At the DFT-r2SCAN level, Sn replacing Si in β-silicon nitride (P6$_{3}$/m) (net charge -2, off-centre Sn in the optimised geometry, akin to an interstitial with an adjacent vacancy) shows an on-site IFC of Sn (softest axis) of 12.4 eV/Å², an intermediate principal value of the onsite force-constant tensor Φ$_{ii}$ of the tin atom of 12.4 eV/Å² and a largest eigenvalue of the on-site force-constant matrix of Sn of 24.3 eV/Å².